DFT results

We ran ωB97M-V/C-PCM//B3LYP-D4 with no outer waters and a literature proton hydration energy on the acid ionization of [Cr(NH3)2(H2O)4]³⁺ in water to H⁺ and the conjugate base [Cr(NH3)2(OH)(H2O)3]²⁺ (remark: the same calculation in ωB97M-V/SMD missed its lab check) and found that its pKa at 25 °C is -9.4.
When the reaction ZrCl3* → ZrCl2* + Cl* on Si-terminated ZrSi2(021) (axes c < a < b) is calculated with harmonic transition-state theory on optB88-vdW//rev-vdW-DF2 (remark: the same calculation in rev-vdW-DF2 missed its lab check on barriers), the log10 of the forward rate constant in s⁻¹ (200 °C) is 2.7, the log10 of the forward rate constant in s⁻¹ (300 °C) is 4.5, the log10 of the forward rate constant in s⁻¹ (400 °C) is 5.7 and the log10 of the backward rate constant in s⁻¹ (300 °C, per site at unit coverages) is 5.3.
We ran transition-state theory on ωB97M-V//r2SCAN+rVV10 on the reaction O-H* + MgCp2 → O-Mg(C5H5)* + CpH (first ligand exchange) on hydroxylated (111) surface of MgO with 13.1 bridging OH nm⁻² (A = 0.91 nm² per surface cell) (remark: r2SCAN+rVV10 missed its lab check on barriers; a higher saddle may lie on the way; crowded by its periodic images) and found that its log10 of the rate constant of crossing the barrier in s⁻¹ (from the adsorbed state, 100 °C) is 0.0, its log10 of the rate constant of crossing the barrier in s⁻¹ (from the adsorbed state, 200 °C) is 2.8, its log10 of the rate constant of crossing the barrier in s⁻¹ (from the adsorbed state, 300 °C) is 4.5 and its log10 of the rate constant of crossing the barrier in s⁻¹ (from the adsorbed state, 400 °C) is 5.8.
We ran ωB97M-V without VV10//ωB97X-D3(BJ) on gaseous SiMe3(OH) (name: hydroxytrimethylsilane) (remark: not checked against measurements) and found that its mean static electronic polarizability is 10.2 Å³.
We ran rev-vdW-DF2 on the Si3H8(a) + F(a) → SiH3SiH2SiH2(a) + HF(a) step at the silicon-terminated (011) plane of IrSi (indexed with b < a < c) (remark: this method missed its lab check) and found that its activation barrier from the separately adsorbed reactants is 1.58 eV.
We ran DFT (LDA) on monoclinic (P21/c) ZrO2 where Al and Y occupy 6.25% and 6.25% of the cation sites and compensating vacancies occupy 3.12% of the O sites (fully relaxed, single Zr28Al2Y2O62 SQS) (remark: not checked against measurements; a more distorted form of the stress-free polar phase is lower) and found that its energy relative to the polar Pca21 phase is -41.5 meV per formula unit.
When C adlayer on the Ni(111) surface (in-plane cell area 0.85 nm²) is calculated with r2SCAN+rVV10//rev-vdW-DF2 (remark: not checked against measurements), the mean formation energy per adsorbate (1.2 per nm², against CH4(g) and H2(g)) is 1.95 eV and the mean formation energy per adsorbate (4.7 per nm², against CH4(g) and H2(g)) is 1.93 eV.
When the gas-phase dissociative electron attachment e⁻ + GaF3(py) → GaF2(py) + F⁻ (py: pyridine) is calculated with B2GP-PLYP-D3(BJ)//ωB97X-D3(BJ) (remark: not checked against measurements), the thermochemical threshold energy at 0 K is 2.35 eV.
When Si dangling bond back-bonded to two N and one O near the Si2N2O/Si(001) interface (3.5 Å into the amorphous Si2N2O from interface 1, total charge +1, reaction: among the atoms of Si-H + H on an anion, a step that breaks O-H and forms H-H) is calculated with DFT-r2SCAN (remark: one path at one site in one model; the H2 is bound to the site; the end was held apart, and is no minimum; not checked against measurements), the reaction energy (final less initial state) is 0.61 eV.
We ran DFT-r2SCAN on a Zn atom (bonded to 4 O; 3.52 Å from the defect) at an O vacancy holding one H (charge -1; as H on metal; the missing O was bonded to 2 Ga and 2 Zn; nearest metals Zn at 2.0 Å, Ga at 2.0 Å, Zn at 2.0 Å, Ga at 2.4 Å and Zn at 3.3 Å) in glassy InGaZnO4 (remark: not checked against measurements; a learned potential made the glass; metals trap two of the electrons, and in HSE06 such forms are almost never as stable as charge +1; without the cell's charged background, about 0.2 eV higher per unit of positive charge; with the core hole its sign may differ) and found that its initial-state Zn 1s binding-energy shift (relative to its element's mean in the defect-free film) is -0.02 eV and its initial-state Zn 1s binding-energy shift (relative to the same atom without the defect) is -0.03 eV.
When the gas-phase dissociative electron attachment e⁻ + Mo(CO)2(PMe3) → Mo(CO)2⁻ + PMe3 is calculated with r2SCAN-D4//ωB97X-D3(BJ) (remark: not checked against measurements), the thermochemical threshold energy at 0 K is 1.11 eV.
When the gas-phase protolysis Pt(CH3)2(cod) + CH3OH → Pt(CH3O)(CH3)(cod) + CH4 (cod: 1,5-cyclooctadiene) is calculated with r2SCAN-D4//ωB97X-D3(BJ) (remark: the same calculation in ωB97M-V missed its lab check on transition metals' reaction enthalpies), the reaction enthalpy at 298 K is -41.3 kJ/mol.